At the PBE+D3(BJ) level, a sheet of Sb2Se2Te (two layers, parallel, Se over Te) shows an ionization energy of 5.07 eV.

According to SCAN, PdCo2Pt [C2/m] has a magnetization M of 1.10 μB per atom.